Simulation summary

revPBE gives NaLaTi₂O₆ (space group P4/mmm) (remark: doubtful: it includes the strain energy of another functional's geometry) a formation energy per atom of -2.85 eV per atom.
PBE predicts that TaGeC₂ (space group P3m1) (P3m1 order with 38% unlike pairs) (remark: doubtful: it includes the strain energy of another functional's geometry) has a formation energy per atom of 0.32 eV per atom.
r²SCAN gives Zr₂TiTaSi₄ (space group Pmm2) a formation energy per atom of -0.49 eV per atom.
MACE-MPA-0 (machine-learned potential) gives ordered Hf₀.₇₅Ti₀.₂₅O₂ (space group Amm2) a formation energy per atom of -3.51 eV per atom.
PBE predicts that MoPb₂ (space group P6₂22) has a formation energy per atom of 0.72 eV per atom.
PBE predicts that CdTi₂GeO₆ (space group R3) has a formation energy per atom of -2.24 eV per atom.
PBEsol gives Ge2Sc2Te5 (space group P-3m1) a formation energy per atom of -0.68 eV per atom.
PET-MAD-S 1.6+D3(BJ) (machine-learned potential) predicts that ordered AlSb₀.₈As₀.₂ (space group I-4) has a formation energy per atom of -0.29 eV per atom.
SCAN gives InI (space group Fm-3m) a formation energy per atom of -0.60 eV per atom. In experiments on InI (Cmcm), the formation enthalpy is -27.8 kcal/mol (298 K).
PBE predicts that Co₂Au (space group I4/mmm) has a formation energy per atom of 0.16 eV per atom.
PET-OMat-S+D3(BJ) (machine-learned potential) predicts that W3MoSe4Te4 (space group Pmm2) has a formation energy per atom of -0.34 eV per atom.
RPBE predicts that CaPd₂ZrSn₂ (space group R3m) (remark: doubtful: it includes the strain energy of another functional's geometry) has a formation energy per atom of -0.64 eV per atom.
MACE-MPA-0 (machine-learned potential) predicts that ordered Ga₁.₅Al₀.₅O₃ (space group R-3) has a formation energy per atom of -2.28 eV per atom.
revPBE+D3(BJ) gives RbBe₂BO₃F₂ (space group R32) (remark: doubtful: it includes the strain energy of another functional's geometry) a formation energy per atom of -2.77 eV per atom.
PBE predicts that ordered GeTe₀.₅S₀.₅ (space group P4/mmm) has a formation energy per atom of -0.06 eV per atom.
PBE predicts that CrMnSTe (space group P3m1) (remark: doubtful: it includes the strain energy of another functional's geometry) has a formation energy per atom of -0.28 eV per atom.
r²SCAN gives Ir₃VO₆ (space group R3) (remark: doubtful: it includes the strain energy of another functional's geometry) a formation energy per atom of -1.01 eV per atom.
PBE gives LaRhIn (space group P-62m) a formation energy per atom of -0.72 eV per atom.
PET-OMAD-S (machine-learned potential) gives ReB2-type RuB₂ (space group P6₃/mmc) a formation energy per atom of -0.30 eV per atom.
r2SCAN+rVV10 gives InB2As3 (space group Fmm2) a formation energy per atom of 0.36 eV per atom.
LDA gives WPF (space group P-6m2) (remark: doubtful: it includes the strain energy of another functional's geometry) a formation energy per atom of -0.51 eV per atom.
r²SCAN gives HfSnSi₂O₈ (space group P3) (remark: doubtful: it includes the strain energy of another functional's geometry) a formation energy per atom of -2.72 eV per atom.
MACE-MPA-0+D3(BJ) (machine-learned potential) predicts that RuNiSi2 (space group P21) has a formation energy per atom of -0.68 eV per atom.
PET-OMAD-S (machine-learned potential) gives InGa₅N₆ (space group P3m1) a formation energy per atom of -0.47 eV per atom.